Calculations on Ge2ON2 (space group Cmc21) with r²SCAN yield a density of 4.55 g/cm³, an energy above competing phases of 4 meV/atom and a cohesive energy of 4.69 eV/atom.
Calculations on monoclinic Li3(N3)Br2 (space group C2, No. 5) with r²SCAN yield a density of 2.50 g/cm³.
Calculations on rhombohedral AgBiHgBr6 (space group R3, No. 146) with r²SCAN+rVV10 yield a density of 6.07 g/cm³, an energy above competing phases of 6 meV/atom and a cohesive energy of 2.34 eV/atom.
Calculations on rhombohedral CsGaH4 (space group R3m, No. 160) with r²SCAN yield a density of 2.85 g/cm³, an energy above competing phases of 18 meV/atom and a cohesive energy of 2.40 eV/atom.
With r²SCAN, we obtain for KBaCu2P2 (space group P-3m1) a density of 4.41 g/cm³, an energy above competing phases of 39 meV/atom, a cohesive energy of 3.53 eV/atom and a states at Fermi level of 0.22 per eV per atom.
With r²SCAN, we obtain for cubic LiSrHg2 (space group Fm-3m, No. 225) a density of 7.85 g/cm³, an energy above competing phases of 69 meV/atom, a cohesive energy of 1.48 eV/atom and a states at Fermi level of 0.71 per eV per atom.
With r²SCAN+rVV10, we obtain for cubic Sr3Zn3As4 (space group I-43d, No. 220) a density of 5.57 g/cm³, an energy above competing phases of 200 meV/atom and a cohesive energy of 3.10 eV/atom.
With r²SCAN, we obtain for CaGa (space group Cmcm) a density of 3.54 g/cm³, an energy above competing phases of -3 meV/atom, a cohesive energy of 3.00 eV/atom and a states at Fermi level of 0.44 per eV per atom.
Calculations on monoclinic MgH3SCl3 (space group Pm, No. 6) with r²SCAN yield a density of 2.12 g/cm³.
With GGA-PBEsol, we obtain for Na2SrHgSb2 (space group P3m1) a density of 5.84 g/cm³ and a states at Fermi level of 0.03 per eV per atom.
With r²SCAN, we obtain for Na2MgSi5O12 clinopyroxene a density of 3.29 g/cm³, an energy above competing phases of 13 meV/atom and a cohesive energy of 5.95 eV/atom.
With r²SCAN, we obtain for LiTcN2 (space group P63/mmc) a density of 6.05 g/cm³, an energy above competing phases of 6 meV/atom and a cohesive energy of 4.94 eV/atom.
With r²SCAN, we obtain for HfPtGe (space group Pnma) a density of 14.74 g/cm³, an energy above competing phases of 112 meV/atom, a cohesive energy of 6.29 eV/atom and a states at Fermi level of 0.05 per eV per atom.
Calculations on orthorhombic ZrNbSi (space group Pnma, No. 62) with r²SCAN yield a density of 6.50 g/cm³, an energy above competing phases of -51 meV/atom, a cohesive energy of 6.41 eV/atom and a states at Fermi level of 0.56 per eV per atom.
Calculations on V14OsSb (space group C2/m) with r²SCAN yield a density of 7.74 g/cm³, an energy above competing phases of 38 meV/atom, a cohesive energy of 4.90 eV/atom and a states at Fermi level of 1.15 per eV per atom.
Calculations on tetragonal Na2Hf2Sb2O (space group I4/mmm, No. 139) with r²SCAN yield a density of 6.95 g/cm³, a cohesive energy of 4.51 eV/atom and a states at Fermi level of 0.415 per eV per atom.
Calculations on rhombohedral PbCdS2 (space group R-3m, No. 166) with GGA-PBEsol yield a density of 7.07 g/cm³.
Calculations on SrP5 (space group P21/m) with r²SCAN yield a density of 2.95 g/cm³, an energy above competing phases of 58 meV/atom, a cohesive energy of 3.61 eV/atom and a states at Fermi level of 0.36 per eV per atom.
Calculations on triclinic MoO3·H2O with r²SCAN+D4 yield a density of 3.49 g/cm³ and an energy above competing phases of 22 meV/atom. Measurements on it find a density of 3.4 g/cm³ (triclinic).
With r²SCAN, we obtain for tetragonal Na2LiBiSb2 (space group P4/mmm, No. 123) a density of 5.56 g/cm³, an energy above competing phases of 57 meV/atom, a cohesive energy of 2.26 eV/atom and a states at Fermi level of 0.30 per eV per atom.
Calculations on cubic Au2AgAl (space group Fm-3m, No. 225) with r²SCAN yield a density of 13.15 g/cm³, a cohesive energy of 3.52 eV/atom and a states at Fermi level of 0.25 per eV per atom.
Calculations on Ba2VN3 (space group P-1) with r²SCAN+rVV10 yield a density of 5.54 g/cm³, an energy above competing phases of 60 meV/atom and a cohesive energy of 5.27 eV/atom.
With r²SCAN, we obtain for rhombohedral Na2(NO3)I (space group R32, No. 155) a density of 2.88 g/cm³, an energy above competing phases of 28 meV/atom and a cohesive energy of 3.49 eV/atom.
With r²SCAN, we obtain for monoclinic Ga2O3 (space group P21, No. 4) a density of 6.07 g/cm³ and a cohesive energy of 4.90 eV/atom. When Ga2O3 (C2/m) is measured, the cohesive energy is 4.94 eV per atom (heats of formation). When Ga2O3 (hexagonal) is measured, the density is 6440 kg/m³.